compound; functional; bulk elastic modulus [GPa]; experimental value
alpha-iron(III) oxyhydroxide; r2SCAN+U; 122; bulk modulus = 126 GPa (goethite, 298 K, second-order Birch-Murnaghan fit, K' fixed at 4, diamond anvil cell XRD)